Calculated properties

## Co3Ni (P-6m2)
EAM (force field) results
total energy with respect to the P2/m structure: -111.0 meV atom⁻¹

## ordered Ga0.5Al0.5N (I41/amd)
MACE-MPA-0 (machine-learned potential) results
total energy with respect to the P2/m structure: -5.02 meV atom⁻¹

## CoCu (R-3m)
vdW-DF-C09 results
remark: doubtful: it includes the strain energy of another functional's geometry
total energy with respect to the P2/m structure: 3.02 meV atom⁻¹

## CaTi2S4 (C2/m)
LDA results
remark: doubtful: it includes the strain energy of another functional's geometry
total energy with respect to the P2/m structure: 17.69 meV atom⁻¹

## cubic perovskite LaScO3 (Pm-3m)
MACE-MPA-0 (machine-learned potential) results
total energy with respect to the P2/m structure: 25.55 meV atom⁻¹